Simulation summary

PBEsol+D3 run on Ga₄Se₃S (space group Cm) finished: calculated band-gap energy = 1.0 eV